First-principles data

We ran ωB97M-V//r2SCAN+rVV10 on CHF3 on β-Si3N4(0001) with 6.0 F and 6.0 NH per nm² (undissociated, 0.67 molecules/nm²) (remark: not checked against measurements) and found that its adsorption energy E_ads (negative = exothermic) is -0.32 eV.
When SiO adsorbed on Si-terminated MnP-type RhSi(011) (axes b < a < c) is calculated with optB88-vdW//rev-vdW-DF2 (remark: the same calculation in rev-vdW-DF2 missed its lab check), the E_ads (negative if bound) is -2.93 eV and the formation energy (gas-phase references: H2O, SiH4, H2) is -1.70 eV.
We ran rev-vdW-DF2//r2SCAN+rVV10 on Cr(CO)6 adsorbed on Si(100)-(2×1), with one H on each dimer atom (coverage 0.85 per nm², intact) (remark: not checked against measurements) and found that its adsorption energy E_ads (negative = exothermic) is -0.36 eV.
We ran RPBE-D3//r2SCAN+rVV10 on O3 on Ge(100)(2×1) with a single OH and a single H on each dimer, the OH groups aligned on one side of the row (undissociated, 0.78 molecules/nm²) (remark: not checked against measurements; at best metastable, as a reacted form is lower in r2SCAN+rVV10; a bond of the surface opens) and found that its adsorption energy E_ads (negative = exothermic) is -0.94 eV.
We ran ωB97M-V//r2SCAN+rVV10 on Sc(MeCp)3 adsorbed on hydroxylated α-Al2O3(0001), with 15.3 bridging OH per nm² (undissociated, 0.73 molecules/nm²) (remark: not checked against measurements; partly dissociated, with a bond stretched by over 18%) and found that its adsorption energy E_ads (negative = exothermic) is -0.99 eV.
When SiCl3CH3 on the Ni/Si-terminated (111) surface of NiSi is calculated with RPBE//rev-vdW-DF2 (remark: the same calculation in rev-vdW-DF2 missed its lab check), the E_ads (negative if bound) is 0.21 eV and the ΔE_f [CH4(g)/SiH4(g)/HCl(g)/H2(g) reference] is -1.75 eV.
We ran RPBE on adsorbed C2H2 on the NH-terminated TiN(111) surface, with NH groups occupying all of the next N positions (undissociated, 1.08 molecules/nm²) (remark: not checked against measurements; an idealized termination) and found that its adsorption energy E_ads (negative = exothermic) is -0.04 eV.
We ran optB88-vdW//rev-vdW-DF2 on Co(acac)3 adsorbed on Si-terminated CoSi2(111) (acac: acetylacetonate) (remark: the same calculation in rev-vdW-DF2 missed its lab check) and found that its E_ads (negative if bound) is -1.08 eV and its formation energy ΔE_f with respect to solid cobalt and gaseous CH4, H2O and H2 is 14.23 eV.